First-principles data

r2SCAN meta-GGA predicts that monoclinic Zn₂Pb₃S₂Te₃ [#8] (remark: doubtful) has an effective mass of electrons of 0.43 m_0.
HSE06 hybrid DFT predicts that trigonal In₂S [#164] has a computed bandgap of 0.00 eV.
BLYP gives NaLaBi2O6 [R3] a ΔE_f of -1.80 eV atom⁻¹.
SevenNet-0 (machine-learned potential) gives orthorhombic FeV₅ [#65] a frequency of the lowest Γ-point optical mode (negative values denote imaginary frequencies) of 82.76 1/cm.
HSE06 hybrid DFT gives orthorhombic ordered Sn₀.₅Si₀.₅O₂ [#65] (at a pressure of 15 GPa) a computed minimum vertical band gap of 4.945 eV.
OFR2 gives monoclinic NbWS₂TeSe [#6] (remark: doubtful: it includes the strain energy of another functional's geometry) a mixing energy relative to WNbS₂Se₂ and WNbS₂Te₂ in the R3m structure of -4.630 meV atom⁻¹.
PET-OMAD-S (machine-learned potential) predicts that orthorhombic AlSc₆N₇ [#71] has a frequency of the lowest Γ-point optical mode (negative values denote imaginary frequencies) of 75.32 1/cm.
r2SCAN meta-GGA gives rhombohedral ordered Sn₀.₂₅Ge₀.₇₅ [#160] a density of states N(E) averaged over approximately E_F ± 0.2 eV of 0.037 states/eV per atom.
GGA-PBEsol predicts that Sr2TaNbO7 [Cm] (-4.5% biaxial strain in the (001) plane, other dimensions held) (remark: without LO-TO splitting) has a maximum zone-center phonon frequency (no LO-TO splitting) of 941 1/cm.
r2SCAN meta-GGA predicts that tetragonal AuAg₂ [#139] (fixed Pd₂Au cell) has a density of states N(E) averaged over approximately E_F ± 0.2 eV of 0.257 states/eV per atom and an average electron speed at the Fermi level of 12.52 10⁵ m/s.
HSE12 predicts that orthorhombic BiLi₂Rb₄Sb [#38] (+1.5% uniaxial deformation along [001]) has a computed minimum vertical band gap of 1.400 eV, a strain energy of 0.457 meV atom⁻¹ and a uniaxial stress σ (positive in tension) of 0.241 GPa.
DFT-LDA predicts that trigonal ordered Hf₀.₅Ti₀.₅SnC₂ [#156] has a cell volume per atom of 15.0 Å^3/atom.
HSE06 hybrid DFT predicts that cubic RhMn₄Ta [#216] has a density of states N(E) averaged over approximately E_F ± 0.2 eV of 0.526 states/eV per atom.
r2SCAN+D4 predicts that NaInO2 [R-3m] has a cell volume per atom of 12.3 Å^3/atom.
HSE06 hybrid DFT gives trigonal TiW₂Nb₂C₅ [#156] (remark: doubtful: it includes the strain energy of another functional's geometry) a ΔE_f of -0.21 eV atom⁻¹.
PET-MAD-S 1.6 (machine-learned potential) gives tetragonal ordered WGe₀.₂Si₀.₈ [#123] (remark: without LO-TO splitting) a maximum zone-center phonon frequency (no LO-TO splitting) of 301 1/cm.
SCAN gives rock salt MgSe ((110) biaxial strain, ε = +1.5%) a cell volume per atom of 20.8 Å^3/atom.
DFT-LDA gives MgSi2O5 [Cmcm] a computed bandgap of 4.28 eV.
HSE06 hybrid DFT predicts that hexagonal Cu₄LaBa [#191] has a computed bandgap of 0.00 eV.
r2SCAN meta-GGA gives hexagonal ordered Mo₀.₇₅W₀.₂₅N [#187] (+1.6% strain along [112̄0], no Poisson relaxation) a density of states N(E) averaged over approximately E_F ± 0.2 eV of 0.517 states/eV per atom, a strain energy of 4.999 meV atom⁻¹ and a uniaxial stress σ (positive in tension) of 9.638 GPa.
PET-MAD-S 1.6 (machine-learned potential) gives calcite CaCO₃ ((101̄0) biaxial strain, ε = +2.25%) a strain energy of 4.768 meV atom⁻¹ and an average in-plane normal stress (+ tensile, − compressive) of 2.658 GPa.
vdW-DF2 gives Ga4NP2Sb [P3m1] a density of states N(E) averaged over approximately E_F ± 0.2 eV of 0.116 states/eV per atom.
HSE06 hybrid DFT gives orthorhombic PdCa₂Si [#38] (remark: doubtful: it includes the strain energy of another functional's geometry) a ΔE_f of -0.66 eV atom⁻¹.
AM05 gives monoclinic AgZnCo₄Zr₄ [#12] (remark: doubtful: it includes the strain energy of another functional's geometry) a mixing energy relative to Zr₂Co₂Ag and Zr₂Co₂Zn in the Immm structure of -4.274 meV atom⁻¹.